According to r²SCAN+rVV10, a short-circuited TiB2(0001)/Zn0.67Mg0.33O(0001)/TiB2(0001) capacitor with a wurtzite film and B-terminated electrodes (8 cation planes thick, ordered alloy with zigzag chains of the rarer cation, AlB2-type TiB2 strained to fit the film, abrupt single-domain model, at the interface that the polarization points toward) (remark: not checked against measurements; the electrode is strained by up to 7.3%; an electrode reconstructed) has a number of contacts from film Zn to electrode B, normalized by interface area of 7.3 per nm², a shortest contact distance between film Zn and electrode B atoms of 2.23 Å, a mean contact distance between the film's zinc and the electrode's boron atoms of 2.23 Å, a number of contacts from film Mg to electrode B, normalized by interface area of 11.0 per nm², a shortest contact distance between film Mg and electrode B atoms of 2.66 Å and a mean contact distance between the film's magnesium and the electrode's boron atoms of 2.67 Å.